Simulation summary

wurtzite AlN [P63mc], Hf on Al's site next to a vacancy of Al, charge +1, spin 3/2, about Cs symmetry, nucleus: Al with 4 N at 1.87 to 1.89 Å, 1.89 Å from the atom with the most spin, mean of 2 alike | HSE06 (remark: the ground state is unsure; the isotropic part lacks core polarization) | isotropic ²⁷Al HFCC: -8.45 MHz | b(²⁷Al) = (A$_{∥}$ − A$_{iso}$)/2: 0.47 MHz
α-Al$_{2}$O$_{3}$, N–Hf complex (N$_{\mathrm{O}}$–Hf$_{\mathrm{Al}}$), charge -1, spin 1/2, about C1 symmetry, nucleus: Al with 6 O at 1.85 to 2.00 Å, 3.46 Å from the atom with the most spin | PBEsol on HSE06 geometries (remark: the isotropic part lacks core polarization) | isotropic ²⁷Al HFCC: 5.07 MHz | b(²⁷Al) = (A$_{∥}$ − A$_{iso}$)/2: 1.20 MHz